DFT results

* trigonal ordered Cd0.5Zn0.5Te in #156, +1.6% uniaxial strain along [1-100]: DFT (PBEsol) hole mass (harmonic mean over directions) 0.180 m_e, energy relative to the unstrained cell 1.087 meV/atom, uniaxial stress, positive in tension 0.765 GPa
* rock-salt SrS, at 1.5 GPa: DFT (PBEsol) hole mass (harmonic mean over directions) 0.494 m_e
* tetragonal TiWO5 in #107: DFT-LDA (remark: doubtful) hole mass (harmonic mean over directions) 1.444 m_e
* Sb2S2Te in I41md: r2SCAN+D3(BJ) (remark: doubtful) hole mass (harmonic mean over directions) 0.707 m_e
* orthorhombic Sc2Se3 in #62, +1% biaxial strain in the (100) plane: revTPSS hole mass (harmonic mean over directions) 0.506 m_e
* monoclinic Mn2P2O7 in #14, +1.6% biaxial strain in the (001) plane: RPBE (remark: not the ground state) hole mass (harmonic mean over directions) 1.576 m_e, largest spin moment on one atom 4.581 μB
* orthorhombic ordered In0.25Ga0.75P0.5As0.5 in #25, +1% biaxial strain in the (001) plane: DFT (PBEsol) hole mass (harmonic mean over directions) 0.105 m_e, energy relative to the unstrained cell 1.453 meV/atom, mean in-plane stress, positive in tension 1.085 GPa
* rhombohedral RuFe3C4 in #146: GLLB-SC (remark: doubtful) hole mass (harmonic mean over directions) 1.568 m_e
* orthorhombic Al3PAs2 in #44, -1.5% uniaxial strain along [010]: DFT (PBEsol) hole mass (harmonic mean over directions) 0.275 m_e, energy relative to the unstrained cell 1.801 meV/atom, uniaxial stress, positive in tension -1.715 GPa
* rhombohedral CuSbC2O6 in #148, at 3 GPa: DFT (PBEsol) hole mass (harmonic mean over directions) 2.331 m_e
* trigonal TiSnS4 in #156, at 0.5 GPa: GLLB-SC hole mass (harmonic mean over directions) 0.771 m_e
* monoclinic LaY2LuO6 in #8, +0.75% biaxial strain in the (100) plane: DFT (PBE) (remark: doubtful) hole mass (harmonic mean over directions) 2.774 m_e
* AlB2N3 in Cm, at 2 GPa: rev-vdW-DF2 (remark: doubtful) hole mass (harmonic mean over directions) 1.078 m_e
* triclinic CsAlSiO4 in #1: RPBE (remark: doubtful) hole mass (harmonic mean over directions) 7.779 m_e
* Zn3S2Se in P3m1: PBE+D3 hole mass (harmonic mean over directions) 0.322 m_e
* α-quartz SiO2 in #152, +1.5% biaxial strain in the (0001) plane: r2SCAN meta-GGA (remark: doubtful) hole mass (harmonic mean over directions) 3.528 m_e